DFT results

LaY3Ga4 [P4/mmm, #123] was studied in r2SCAN, where its field gradient Vzz (La) equals -1.88 ×10²¹ V/m², its field gradient's asymmetry (La) equals 0.00, its quadrupole coupling size (La) equals 9.38 MHz, its highest NQR line (La) equals 2.01 MHz, its field gradient Vzz (Ga) equals -0.43 ×10²¹ V/m² and its field gradient's asymmetry (Ga) equals 0.65.
K2MgSnO4 [I-4, #82] was studied in r2SCAN+SOC, where its r2SCAN gap with the coupling equals 3.40 eV.
Cs4HgAs2 [R-3m] was studied in r2SCAN+rVV10, where its electron density of states mass equals 0.31 m_e, its effective density of conduction states at 300 K equals 4.3e+18 per cm³, its distance to the next conduction band equals 0.95 eV, its hole mass equals 1.4 m_e, its hole density of states mass equals 2.7 m_e and its effective density of valence states at 300 K equals 1.1e+20 per cm³.
Within r2SCAN, Pd2SnBi [Pbcm, #57] is found to have a unscreened plasma energy of free electrons of 5.14 eV, a least unscreened plasma energy over polarisations of 4.97 eV, a lowest plasmon of 11.66 eV, a plasmonic quality −ε1/ε2 at 633 nm of 1.3, a sunlight absorbed by an opaque piece of 27 % and a daylight through a 10 nm film of 31 %.
Within r2SCAN, Mg11Cu4Zn9 [Cmmm, #65] is found to have a permittivity at 633 nm (ε1) of -30 and a permittivity at 633 nm (ε2) of 20.
Within r2SCAN, MoAl5 [P321, #150] is found to have a states at the Fermi level per eV per atom of its element (Mo 4d) of 0.51 and a states at the Fermi level per eV per atom of its element (Al 3p) of 0.11.
Tutton salt Cs2Mn(SeO4)2·6H2O was studied in r2SCAN+U shifted to the HSE06 gap, where its refractive index at long wavelengths equals 1.56, its electronic permittivity equals 2.42, its refractive index at 589 nm equals 1.57, its birefringence at long wavelengths equals 0.010, its birefringence at 589 nm equals 0.011 and its Abbe number equals 60. Measurements on it find a size of the birefringence of 0.0088 (monoclinic Tutton's salt, single crystal, at 589 nm).
SrZrSiO5 [C2/c, #15] was studied in r2SCAN, where its bulk modulus equals 119 GPa.
Within r2SCAN, Sc2Rh [Fddd, #70] is found to have a nearest neighbours (Sc–Rh) of 2.66 Å.
KNaAuBi [P21/m, #11] was studied in r2SCAN shifted to the HSE06 gap+SOC, where its refractive index at 589 nm (along b) equals 3.06, its refractive index at 589 nm (at 7° from a) equals 3.16 and its refractive index at 589 nm (nearly perpendicular to the ab plane) equals 4.32.
ZrV4Mo5 [P4/mmm, #123] was studied in r2SCAN, where its energy of formation equals -0.05 eV/atom.
CH3CsN2O [P212121, #19] was studied in r2SCAN+rVV10, where its energy above hull equals 4 meV/atom, its cohesive energy equals 4.24 eV/atom and its density equals 3.16 g/cm³.
K4SrSi3O9 [Ama2, #40] was studied in r2SCAN, where its distance to the next valence band equals 0.00 eV.
Cs2Sb4S7 [P21/c, #14] was studied in r2SCAN+rVV10, where its volume equals 30.2 Å³/atom.
Within GW (G0W0 from r2SCAN), Ag3TaS4 [P-43m] is found to have a computed least direct gap of 3.70 eV, a quasiparticle weight at valence top of 0.76, a quasiparticle weight at conduction bottom of 0.81, a computed band gap with spin-orbit coupling of 2.85 eV and a computed least direct gap with spin-orbit coupling of 3.63 eV.
C28H18Br4CoF2N2O2 [C2] was studied in r2SCAN+rVV10, where its magnetisation equals 0.054 T.
Within r2SCAN, Y4IrGe3 [Pmm2] is found to have a resistivity times mean free path along worst axis of 59.0 ×10⁻¹⁶ Ω m².
V3Co4Ga [P4/mmm] was studied in r2SCAN, where its volume equals 11.9 Å³/atom.
Within r2SCAN, SrCaAg [C2/m] is found to have an elastic constant (C44) of 16.3 GPa, an elastic constant (C55) of 13.9 GPa, an elastic constant (C66) of 14.5 GPa, an elastic constant (C15) of 0.4 GPa, an elastic constant (C25) of 1.2 GPa and an elastic constant (C35) of 5.4 GPa.
Mg2Ga8Al [P4/mmm, #123] was studied in r2SCAN, where its mean Bader charge (Mg) equals 1.58 e, its mean Bader charge (Ga) equals -0.53 e and its mean Bader charge (Al) equals 1.06 e.
Within r2SCAN, MgPdP [P-62m] is found to have an absorption of a small sphere in water (400 to 700 nm) of 13 μm²/μm³ and an absorption of a small sphere in water (700 to 1350 nm) of 15 μm²/μm³.
Within r2SCAN, WNi3Rh [P21/m, #11] is found to have an electrons per atom (filled shells, W 5d) of 5.0, a band centre from the Fermi level (filled shells, W 5d) of -3.56 eV, an electrons per atom (filled shells, Ni 3d) of 8.8, a band centre from the Fermi level (filled shells, Ni 3d) of -2.22 eV, an electrons per atom (filled shells, Rh 4d) of 8.3 and a band centre from the Fermi level (filled shells, Rh 4d) of -3.31 eV.
Within r2SCAN+rVV10, LaBiIn2Se4 [P2/m, #10] is found to have an elastic constant (C46) of 13.8 GPa.
Within r2SCAN+rVV10 shifted to the HSE06 gap, K2TeCl6 [P21/c] is found to have an onset of direct absorption at 1 per μm of 3.64 eV, a computed onset above band gap of 0.21 eV, an onset of direct absorption at 10 per μm of 3.76 eV, a direct absorption at 589 nm of 0.00 per μm and an efficiency of an ideal solar cell 0.5 μm thick by direct absorption of 0.7 %.